DFT results

With PBEsol, we obtain for Y-substituted polar orthorhombic ZrO2 with Y on 6.25% of cation sites and 1.56% of the O sites vacant to compensate it ((111) film, -2% biaxial strain, one Zr30Y2O63 SQS) (remark: not checked against measurements) an ε_r^S (static, mean) of 25.7, an out-of-plane static dielectric constant at fixed strain of 26.2, a mean optical dielectric constant of 5.42, an ε_11^S (static, a = long axis) of 21.4, a b-axis static k value at fixed strain of 26.7 and a clamped static relative permittivity along the polar axis c of 29.1. Calculations on the gas-phase ion-pair formation e⁻ + AsO2Cl → AsOCl⁺ + O⁻ + e⁻ with B2GP-PLYP-D3(BJ)//ωB97X-D3(BJ) (remark: not checked against measurements) yield a thermodynamic threshold energy at 0 K of 12.26 eV. Calculations on arsenic replacing aluminum in 2H-AlN (charge state +2) with r²SCAN yield a separation between the arsenic atom and each of its 4 nearest nitrogen atoms of 1.82 Å and a force constant k of the As–N stretch (4 nearest N atoms) of 14.1 eV/Å². Calculations on the band of the N-H stretch of weakly hydrogen-bonded NH bonded to two Si (one mode per cell) at the reacting site after the step N-H* + Si(nPr)Cl3 → N-Si(nPr)Cl2* + HCl on β-Si3N4(0001) with surface densities of 6.0 nm⁻² for NH2 and 6.0 nm⁻² for NH (supercell cross-section 1.5 nm²) with PBEsol (remark: the product may have lower forms) yield a ⟨d⟩ of the stretching bonds of 1.031 Å. Calculations on the reaction [C6H6N]* + HfI4 → I* + [C6H6N]HfI3 at a full inhibitor layer of aniline (bound by aniline + OH* → C6H6N* + H2O; 4.2 per nm²), less one molecule per cell, on a-HfO2 slab with 6.7 surface OH per nm² (simulation cell cross-section 1.19 nm²) with rev-vdW-DF2//r2SCAN+rVV10 (remark: not checked against measurements; in the adsorbed product the ligand only bridges to the surface; one patch of a glass that a learned potential made) yield a ΔE, separated reactants → adsorbed products of 0.18 eV. With transition-state theory on HSE06-D3(BJ)//r2SCAN+rVV10, we obtain for the reaction O-[C5H13O2Si]* + Hf(NMe2)4 → O-Hf(NMe2)3* + [C5H13O2Si]NMe2* (Hf(NMe2)4 = tetrakis(dimethylamido)hafnium) at a full inhibitor layer of trimethoxy(propyl)silane (bound by Si(nPr)(OMe)3 + H* → SiC5H13O2* + CH4O; 2.0 per nm²), less one molecule per cell, on a-TiO2 slab with 4.1 surface OH per nm² (cell footprint 1.46 nm², gas pressure set to 10 Pa) (remark: not checked against measurements; an unconfirmed saddle; one patch of a glass that a learned potential made; with estimated vibrations) a log10 k_fwd (k_fwd in s⁻¹, adsorbed reactant) at 250 °C of -5.6. Calculations on the gas-phase DI process e⁻ + CF3CH2CHF2 → CF3CH2⁺ + CHF2 + 2e⁻ accompanied by isomerization of the fragment ion (parent molecule: 1,1,1,3,3-pentafluoropropane) with r2SCAN-D4//ωB97X-D3(BJ) yield a thermodynamic threshold energy at 0 K of 12.71 eV. With PBEsol, we obtain for Cu_5 on clean α-Al2O3(0001) (lowest-energy structure found, unreacted with the surface) (remark: the same calculation in r2SCAN+rVV10 missed its lab check; the flat form isn't level) a −E_form per atom of the adsorbed cluster, relative to isolated adatoms (positive = stable) of 1.48 eV, a detachment energy of one atom to an isolated adatom of 1.80 eV, a formation energy per metal atom (reference: bulk metal) of 1.39 eV, an E_b = (E_slab + n E_atom − E_cluster/slab)/n of 2.69 eV and an energy to split into supported clusters of 3 and 2 atoms of 1.62 eV. With rev-vdW-DF2, we obtain for the TiF2 + H → TiF + HF reaction with all species adsorbed on Si/Ti-terminated Ti5Si3(0001) a Ti–F distance in the transition state, breaking bond of 3.45 Å, a F-H bond length in the transition state (forming bond) of 1.11 Å, a ν‡ (magnitude of the imaginary frequency, fixed slab) of 442 cm⁻¹, a total net Bader charge of the adsorbed species in the TS geometry of 0.00 e and an E_ZPE(TS) − E_ZPE(IS) of -0.08 eV. Calculations on gaseous InMe3(NHMe2)⁻ (doublet, in loosely held pieces, anion of: (dimethylamine)trimethylindium) with ωB97X-D3(BJ) (remark: the ion is at best metastable) yield a distance between the closest pair of indium and carbon atoms of 2.237 Å and an In–N distance of 3.863 Å. With RPBE, we obtain for Co substituting for Si at the (112)[1-10] Σ3 symmetric tilt grain boundary in fluorite-type CoSi2 (antisite atoms at a planar density of 1 per 1.04 nm²) (remark: not checked against measurements) a min E_seg vs. substitutional solute in bulk CoSi2 (E_seg < 0: segregation favored) of -0.80 eV. Calculations on the isolated neutral S–Sn diatomic system (lowest-energy electronic solution found, vs. two non-interacting atoms) with scalar-relativistic LDA (remark: not checked against measurements) yield an energy relative to the separated atoms at R = 1.2 Å of 51.71 eV, an energy relative to the separated atoms at R = 1.3 Å of 32.86 eV, an energy relative to the separated atoms at R = 1.4 Å of 19.69 eV, an energy relative to the separated atoms at R = 1.5 Å of 10.49 eV, an energy relative to the separated atoms at R = 1.6 Å of 4.160 eV and an energy relative to the separated atoms at R = 1.8 Å of -2.857 eV. Calculations on W(CO)6 adsorbed on the clean Cu2O(111) surface (undissociated, 0.81 molecules/nm²) with r2SCAN+rVV10 (remark: the surface is metastable, as it has a lower form; a bond of the surface opens) yield a total Bader charge summed over the adsorbate atoms, net of nuclear charge of 0.04 e and a shift in the local vacuum level above the surface upon adsorption of -0.18 eV. With optB88-vdW//rev-vdW-DF2, we obtain for CCHCH2CCCHCHC* → CHCCCH2CHC* + CHC* on Rh(211) (remark: the same calculation in rev-vdW-DF2 missed its lab check) a transition-state energy relative to the adsorbed reactant of 1.29 eV. With r2SCAN molecular dynamics, we obtain for one impact of a neutral 8 eV He atom on bare W(100) (incident along the normal, on a line that passes 1.45 Å from W at the top and 1.70 Å from W at the top, slab at 0 K, at the moment of the greatest force on the projectile) (remark: one trajectory, not a mean) a force felt by the impacting particle of 10.2 eV/Å, a distance between the projectile and the nearest W atom of 1.48 Å, a projectile depth d below the host's uppermost atom (d < 0 above it) of 0.10 Å and an E_kin,proj of 1.49 eV. With r²SCAN, we obtain for the CsCl-type NiAl(110) / 4 atomic planes of W2N (fcc metal with ordered N in half of its octahedral holes)(001) / CsCl-type NiAl(110) junction (stacking sequence from the bottom, 3:2:3 surface-cell match, coherency strain at most 3.7%, relative azimuthal rotation of close-packed rows between neighbours 11° then 11°) (remark: this method missed its lab check; an idealized interface) a work of adhesion between W2N and upper NiAl of 2.81 J m-2. Calculations on a free-standing wire, 2.66 nm across and running along [110], of Al (space group #225) (99 atoms per unit cell) with r²SCAN (remark: this method missed its lab check on elements' work functions) yield a work function of 4.16 eV. With r²SCAN, we obtain for an In atom (bonded to 6 O; to 5 O without the defect; 3.99 Å from the defect) at interstitial H (charge -1; as H on metal; nearest metals Zn at 1.7 Å, In at 2.2 Å, In at 2.2 Å, Ga at 2.9 Å and In at 3.3 Å) in amorphous InGaZnO4 with a low mass density of 4.75 g cm⁻³ (remark: not checked against measurements; a learned potential made the glass; usually not the lowest form at this charge; includes a lasting rearrangement of the glass; without the cell's charged background, about 0.2 eV higher per unit of positive charge; with the core hole its sign may differ) an In 1s binding energy shift without final-state effects, relative to the In average in the defect-free film of -0.15 eV and an initial-state chemical shift of the In 1s XPS binding energy from the same atom's defect-free value of -0.31 eV. Calculations on gaseous Ti(C6H6NO)2(OiPr)2 (C6H6NO has SMILES [O-]Cc1ccccn1) (from the crystal with space group P21/c, 4 formula units per primitive cell) with rev-vdW-DF2 yield a dipole moment of 7.20 D, an average Ti–O bond length of 1.887 Å and an average Ti–N bond length of 2.274 Å. With r2SCAN+rVV10, we obtain for the non-polar Pbcn phase of Hf0.5Zr0.5O2 with 6.25% of the cations replaced by Sc and 1.56% of the O sites vacant for charge compensation (σ = 0, single SQS configuration, Hf15Zr15Sc2O63) (remark: not checked against measurements) a shortest pseudocubic lattice parameter of 4.970 Å, a middle pseudocubic lattice parameter of 5.198 Å and a max(a_pc, b_pc, c_pc) of 5.646 Å. With rev-vdW-DF2, we obtain for the reaction MoH2Cp2* → MoH2(Cp)* + (Cp)* on Mo(321) (remark: the saddle has no imaginary mode on a rigid slab; it probably has a faster way to split) a Mo–C distance in the transition state, breaking bond of 2.85 Å, a total net Bader charge of the adsorbed species in the TS geometry of -1.43 e and an E_ZPE(TS) − E_ZPE(IS) of 0.00 eV. With r2SCAN+rVV10, we obtain for one Ti atom on free-standing monolayer 1H-MoS2 with one S vacancy in the upper face (where it lands from above) a net Bader charge of Ti of 1.20 e, a Ti magnetic moment (Hirshfeld) of 0.00 μ_B, a total magnetic moment of 0 μ_B, a shortest Ti–Mo distance d_min of 2.54 Å and a shortest Ti–S distance d_min of 2.66 Å. Calculations on a peroxo defect of charge +2 arising from hole self-trapping in noncrystalline In-Ga oxide (In:Ga molar ratio 1:2) (on atoms within a few Å of an O site at the top of the valence band, originally bonded to Ga at 1.81 Å, Ga at 1.86 Å) with r²SCAN (remark: a learned potential made the glass; not checked against measurements, and a related check on crystals missed; a single hole may be bound too weakly; one site in one model) yield a (+2/+1) CTL below the CBM of 1.60 eV and a (+2/+1) CTL above the VBM of 0.14 eV. With r2SCAN-D4//PBE0-D3(BJ), we obtain for the gas-phase reaction SiMe(NMe2)3 + NH3 → SiMe(NH2)(NMe2)2 + HNMe2 (remark: not checked against measurements) a molar enthalpy of reaction, Δ_rH_m, at 298 K of 3.6 kJ/mol. Calculations on an ordered monolayer of the thiol C8H18S (R-SH → RS* + ½ H2, R = octyl) on Au(111) (clean surface) (surface density 5.49 molecules per nm², 2 in each cell) with rev-vdW-DF2 (remark: without the metal adatoms that real thiolates bind; without the herringbone reconstruction) yield a number of gauche torsions along the tails, N_g of 0 per cell, a mean number of adsorbate–substrate bonds of 2 per molecule and a bond length ⟨r(S_mol–Au_surf)⟩ of 2.52 Å. With r2SCAN-D4//ωB97X-D3(BJ), we obtain for the gas-phase dissociation HfEt(NMe2) → Hf(NMe2) + C2H5 (remark: not checked against measurements; the spin-orbit correction may lower a closed shell slightly too much) a 0 K bond dissociation energy of 2.69 eV. With PW6B95-D3(BJ)//ωB97X-D3(BJ), we obtain for the exchange reaction TaI5(g) + Zn(C2H5)2(g) → Ta(C2H5)I4(g) + Zn(C2H5)I(g) (remark: not checked against measurements) a H(products) − H(reactants) at 298 K of -60.9 kJ/mol. Calculations on a (211) slab of Al3Ti (space group #139) (outer planes as cut: Ti/Al/Al/Al at depths of 0.0/0.4/0.8/1.3 Å, axes: 3.8 × 3.8 × 8.6 Å) with optB88-vdW//rev-vdW-DF2 (remark: not checked against measurements) yield an E_vac − E_F of 3.81 eV. Calculations on the dissociation of [Cu(HO2)(H2O)4]⁺ into [Cu(HO2)(OH)(H2O)3] and H⁺ in aqueous solution (ligand, in any protonation state: peroxide) with r2SCAN-D4/SMD//B3LYP-D4 with 12 explicit outer waters (remark: the same calculation in ωB97M-V/SMD missed its lab check; the method's mean absolute error on like measurements is 2.6 log units) yield a −log K_a at 25 °C of 4.2. With r2SCAN-D4/SMD//B3LYP-D4, we obtain for the aqueous oxidation of the Si-Ge bond of Si(GeH3)(OH)2-GeH3 (a cluster model of SiGe) by H2O2 with HF (3 further explicit waters, etchant at 1 mol/L, its parts already together, an alternative to the lowest path found, multistep oxidation) (remark: this method missed its lab check; ωB97M-V's barriers for Ge and SiGe are far above those from measured etch rates) a largest free energy barrier at 25 °C measured from the reactants or any preceding minimum of 62.5 kJ/mol. With ωB97M-V without VV10//ωB97X-D3(BJ), we obtain for gaseous SnCl2(OEt) (name: dichloro(ethoxo)tin) (remark: not checked against measurements) a static isotropic electronic polarizability α_iso of 15.0 Å3. With B2GP-PLYP-D3(BJ)//ωB97X-D3(BJ), we obtain for the gas-phase dissociative ionization e⁻ + Hf(MeCp)2Me(OMe) → Hf(MeCp)2Me⁺ + OCH3 + 2 e⁻ (remark: not checked against measurements) a thermodynamic threshold energy at 0 K of 10.14 eV.